First-principles data

Q: What does HSE give for AgCo2 (I4/mmm)?
A: The net magnetic moment is 1.3 μB per atom.

Q: What does LDA give for CdPb4Se3Te2 (Cm)?
A: The mean electron effective mass is 0.15 electron masses.

Q: What does GGA-PBEsol give for Cu3Se2 (R32)?
A: The bulk modulus is 85 GPa.

Task: estimate the HSE result for Al2MnNbPt4 (P4/mmm) (remark: not the ground state).
Answer: net magnetic moment 0.1 μB per atom

Task: estimate the HSE result for W (Im-3m).
Answer: density of states within about 0.2 eV of the Fermi level 0.301 states/eV per atom and mean Fermi velocity 9.945 10⁵ m/s

Q: What does SevenNet-0 (machine-learned potential) give for BiCZr6 (R-3)?
A: The bulk modulus is 79 GPa.

Q: What does PET-MAD-S 1.6 (machine-learned potential) give for La4Zn3 (R-3)?
A: The shear modulus (Hill average) is 10.67 GPa, the Young's modulus (Hill average) is 29.31 GPa, the elastic constant C11 is 57.95 GPa, the elastic constant C12 is 33.91 GPa, the elastic constant C13 is 28.64 GPa and the elastic constant C33 is 52.04 GPa.

Task: estimate the PET-MAD-S 1.6 (machine-learned potential) result for Ag2PbS4Sn (Imma).
Answer: shear modulus (Hill average) 13.62 GPa, Young's modulus (Hill average) 37.38 GPa, energy relative to the I222 (form 1) structure 65.69 meV/atom, Poisson's ratio (Hill average) 0.372, longitudinal speed of sound in a polycrystal 3.218 km/s and transverse speed of sound in a polycrystal 1.452 km/s